Simulation summary

crystal, system, method, remark, "core-level Mo 3d5/2 binding energy (from the Fermi level, calibrated to one measured line) [eV]", core-level Mo 3d5/2 binding-energy shift (relative to the substrate's own line) [eV]
clean Mo(110) surface, "surface Mo atom (bonded to 10 Mo, and to N and Ta of the adsorbate; 0.2 Å above the adsorbate-free surface's top heavy atom; one of 3 alike) beside intact adsorbed Ta(NMe2)5, areal coverage of 0.89 per square nanometer", RPBE ΔSCF on r2SCAN+rVV10 geometries, "its lab check passed, but had no case like this; partly dissociated, with a bond stretched by over 18%; at best metastable, as a reacted form is lower", 227.78, -0.11